YbCuP in I41md, no. 109 by r2SCAN → bulk modulus 95 GPa
Cs2AgIBr2 in Pnma, no. 62 by the Bethe-Salpeter equation (on r²SCAN's bands) → binding energy of the lowest singlet exciton by the Bethe-Salpeter equation 0.789 eV
LaNI in C2/m by r²SCAN+rVV10 → volume 27.6 Å³/atom
TlHgSbTe3 in Cmcm by r²SCAN+rVV10 → volume 31.9 Å³/atom
ZrNi2Si2 in I4/mmm by PBE → density 6.35 g/cm³, energy above competing phases -51 meV/atom, cohesive energy 5.79 eV/atom, states at Fermi level 0.56 per eV per atom
Rh2O3(II)-type Al2O3 by PBE → net moment 0.00 μB/atom
Rb2MnF6 in P63mc by r²SCAN+U (remark: the magnetic order is undecided) → largest atomic moment 2.50 μB, magnetisation 0.24 T, lead of parallel spins over the best other order 0.0 meV per magnetic atom
Li4Sn in Imma, no. 74 by r2SCAN → density 2.62 g/cm³, cohesive energy 2.22 eV/atom, states at Fermi level 0.26 per eV per atom
B5PSe2S2 in P3m1, no. 156 by HSE06 → computed band gap 1.81 eV
La2(SO4)3 in C222, no. 21 by r2SCAN → net moment 0.00 μB/atom
KLaCu2Sb2 in C2/m by LDA → net moment 0.00 μB/atom
Mn2WO6 in P6322, no. 182 by r²SCAN+U+rVV10 → net moment 0.22 μB/atom